Formula  System  Method  Remark  Bader charge of Hf (ground state) [e]  Bader charge of Hf (with the core hole, counting its charge) [e]  Range of the initial-state Hf 4f7/2 shifts over the like atoms (highest less lowest) [eV]
fluorinated monoclinic HfO₂(1̄11) with a surface F density of 18.3 × 10¹⁴ cm⁻²  surface Hf atom (bonded to 4 O and 4 F; 2.7 Å below the adsorbate-free surface's top heavy atom; one of 3 alike) beside intact adsorbed aniline, at a coverage of 0.76/nm²  r²SCAN on r²SCAN+rVV10 geometries  the surface is metastable, as it has a lower form; a bond of the surface opens  2.69  2.86  0.10